Computed values

| crystal | symmetry | system | functional | remark | core energy for a core radius of one Burgers vector [eV/Å] |
|---|---|---|---|---|---|
| Au | Fm-3m | 1/2⟨110⟩ edge dislocation, Burgers vector 1/2⟨110⟩, line along ⟨112⟩, glide plane (111), dipole array with cores 26 Å apart | GGA-PBEsol | not checked against measurements; the shear moduli aren't converged; includes a splitting whose width the cell sets | 0.059 |